r2SCAN meta-GGA run on inverse Heusler GaCoCr2 finished: calculated E_gap = 0.0 eV
r²SCAN+rVV10 run on VPo2 (C2/m) finished: max. atomic moment = 1.81 μ_B, μ_0M_s = 0.00 T, unsigned degree of spin polarisation at EF = 0.00 %, min(E_non-FM) − EFM = -13 meV per magnetic atom
r2SCAN meta-GGA run on W4Fe2Ge (I4/mmm), no spin finished: ρ = 15.51 g/cm3, cohesive energy (E_coh) = 6.13 eV/atom, density of states at the Fermi energy = 1.013 per eV per atom
r2SCAN meta-GGA run on FeK4Te3 (P2_1/m) finished: ρ = 3.02 g/cm3, decomposition energy ΔEd (compound minus competing phases) = 25 meV atom⁻¹, cohesive energy (E_coh) = 2.83 eV/atom
r²SCAN+rVV10 run on CuOHBr (P2_1/c) finished: max. atomic moment = 0.61 μ_B, μ_0M_s = 0.00 T, min(E_non-FM) − EFM = -27 meV per magnetic atom
r2SCAN meta-GGA run on NbTiN2 (R-3m) finished: shear modulus of elasticity = 167.6 GPa, tensile modulus = 426 GPa
HSE06 hybrid DFT run on MoVNaKO6 (P4/nmm) finished: calculated minimum direct energy gap = 0.87 eV
r²SCAN+U run on Cu2Rb3O5(001) slab (Cmcm) finished: γ_surf = 0.2 J m⁻²